Calculated properties

SevenNet-l3i5 (machine-learned potential) predicts that Pt₂Co₄NiAl₇ (Pm, no. 6) has an arithmetic mean of the Voigt and Reuss shear moduli of 47.62 GPa, a Young's modulus (Voigt–Reuss–Hill average) of 131.7 GPa, a Γ-point frequency of the computational cell's topmost phonon branch of 390.2 1/cm, an enthalpy of mixing ΔH_mix from the P2/m end members Pt₂Ni₅Al₇ and Pt₂Co₅Al₇ of -5.031 meV atom⁻¹, a ν_H of 0.383 and a longitudinal wave velocity of the polycrystalline aggregate of 5.524 km s⁻¹.
DFT-r2SCAN gives a (112̄0)-oriented NaSmSe₂ surface (R3̄m, no. 166) (film 4.2 angstroms in thickness) a magnetic moment per atom of 1.25 Bohr magnetons per atom.